Simulation summary

Compound  Symmetry  Case  Method  Remark  Conduction-band effective mass [m₀]  measured
GeSb2Se2Te2  -  sheet, +1.5% biaxial strain in its plane  TPSS  -  0.12  -
LiGaO2  #123  +1.6% uniaxial strain along [001], other dimensions held  DFT (LDA)  -  0.19  -
Al4P3As  #6  -  DFT (PBEsol)  doubtful  0.32  -
PbCdSSe  #160  -1.5% biaxial strain in the (0001) plane  r2SCAN+rVV10  doubtful  0.31  -
InGa3O6  #8  -  vdW-DF2  -  0.17  -
CaSrTi2O6  #99  +3% biaxial strain in the (001) plane  DFT (PBE)  doubtful  0.64  -
Ge8SSe5Te2  #6  -  DFT (r2SCAN)  -  0.25  -
Bi2Te2Se  -  sheet, +0.8% biaxial strain in its plane  DFT (PBE)  -  0.09  -
rutile GeO2  -  -3% biaxial strain in the (001) plane, other dimensions held  RPBE  -  0.21  -
PbLa2TiO6  #155  at 6 GPa  DFT (PBE)  doubtful  3.05  -
CsSi  #142  +0.75% biaxial strain in the (100) plane  DFT (PBEsol)  doubtful  0.52  -
MgO  -  -  DFT (LDA)  -  0.34  -
Rb2AgI3  #164  -  DFT (r2SCAN)  -  0.34  -
LiAlO2  #166  -  DFT (PBE)  -  0.46  -
Sr3SnZr2O9  #65  at 12 GPa  DFT (PBEsol)  -  0.80  -
HfZr3S8  #115  -  DFT (PBE)  -  0.20  -
InScZnO4  #160  -  DFT (PBEsol)  -  0.26  -
BaSrZr2O6  #123  -  DFT (PBE)  -  0.49  -
GeSi3O8  #156  -  DFT (PBEsol)  -  0.58  -
Ga4AlP5  #8  +2% biaxial strain in the (001) plane, other dimensions held  DFT (PBE)  doubtful  0.21  -
monoclinic WO3  #14  +1.6% uniaxial strain along [001]  revTPSS  doubtful: the cells may differ in a second way, such as a distortion that only some of them made, so their differences needn't come from the stated change  0.39  unstrained WO3 (P21/c): electron mass = 0.9 m_e (298 K, approximate value)
SrSc2TiO6  #155  -  DFT (PBEsol)  -  1.07  -
Ga3AlP3As  Cm  +3% biaxial strain in the (010) plane, other dimensions held  DFT (PBEsol)  -  0.08  -
YGaAl2N4  P3m1  -  DFT (PBE)  -  0.25  -